1. ZrNBr (R-3m), interstitial Br, in the growth that favours it most: r2SCAN+rVV10 with HSE06 band edges defect formation energy E^f for a mid-gap Fermi level 4.33 eV
2. ferroelectric lithium tantalate, F in an interstitial position (F$_\text{i}$), at the defect's most favorable μ limit: r2SCAN with HSE06 band edges defect formation energy E^f for a mid-gap Fermi level 2.61 eV
3. CdSiAsP (Cc), C on As's site, in the growth that favours it most: r2SCAN with HSE06 band edges defect formation energy E^f for a mid-gap Fermi level 2.11 eV
4. BaBi2B4O10 (P21/c), O vacancy, site 4e at 0.44 0.12 0.41, in the growth that favours it most: r2SCAN with HSE06 band edges (remark: further charges may be stable) defect formation energy E^f for a mid-gap Fermi level 1.57 eV
5. Sm3Au3Bi4 (I-43d), C on Bi's site, in the growth that favours it most: r2SCAN+rVV10 with HSE06 band edges defect formation energy E^f for a mid-gap Fermi level 4.28 eV
6. AgZnGaS3 (Cm), Ag vacancy, in the growth that favours it most: r2SCAN with HSE06 band edges (remark: further charges may be stable) defect formation energy E^f for a mid-gap Fermi level 0.09 eV
7. CdSnSbP (Cc, #9), Li substitutional on Cd (Li$_\text{Cd}$), at the defect's most favorable μ limit: r2SCAN+rVV10 with HSE06 band edges defect formation energy E^f for a mid-gap Fermi level 0.72 eV
8. orthorhombic SrSnO3 (Pnma), N on O's site, site 8d at 0.22 0.54 0.72, in the growth that favours it most: r2SCAN with HSE06 band edges defect formation energy E^f for a mid-gap Fermi level 2.96 eV
9. Ca2Sb2S5 (P21/c), Pr on Ca's site, site 4e at 0.33 0.23 0.17, in the growth that favours it most: r2SCAN+rVV10 with HSE06 band edges (remark: further charges may be stable) defect formation energy E^f for a mid-gap Fermi level 0.26 eV
10. CaBi2HfO6 (R3), Bi on Ca's site, in the growth that favours it most: r2SCAN with HSE06 band edges (remark: further charges may be stable) defect formation energy E^f for a mid-gap Fermi level 0.17 eV
11. Zn$_4$TeSe$_3$ (R3m, #160), Zn-site vacancy (V$_\text{Zn}$), Wyck. 3a, frac. coords. 0 0 0, most defect-favoring growth limit: r2SCAN+rVV10 with HSE06 band edges (remark: further charges may be stable) defect formation energy E^f for a mid-gap Fermi level 0.64 eV
12. wurtzite-stannite copper zinc germanium sulfide, Al substitutional on Zn (Al$_\text{Zn}$), at the defect's most favorable μ limit: r2SCAN with HSE06 band edges (remark: further charges may be stable) defect formation energy E^f for a mid-gap Fermi level 0.71 eV